Crystal & Symmetry & Case & Functional & Remark & Result \\
\hline
monoclinic Cl12 Os1 S2 & C2/m, #12 & on the lattice of OsS2Br12 & HISS & doubtful: the result may have an error that comes from the set-up or the analysis & largest local magnetic moment (spin contribution) 1.491 μ_B \\
tetragonal yttrium platinum germanide YPt$_{2}$Ge$_{2}$ & P4/nmm, #129 & - & DFT (PBEsol) & - & lowest ω$_{opt}$(Γ) (< 0 if imaginary) 48.75 cm⁻¹ \\
trigonal barium iridium rhodium oxide BaIrRhO$_{6}$ & P-31m, #162 & - & HSE06 hybrid DFT & - & calculated bandgap 0.00 eV \\
orthorhombic Nb-Mo-W compound NbMo$_{5}$W$_{3}$ & Imm2, #44 & - & SOGGA & - & calculated bandgap 0.00 eV \\